Computed values

InGaZnO4 in the amorphous phase, O atom (bonded to 4 Zn at 1.96 to 2.00 Å), defect-free, quenched sample 8 by r²SCAN with semicore states (remark: such values missed their lab check; a learned potential made the glass) => ¹⁷O quadrupolar coupling constant C_Q 1.59 MHz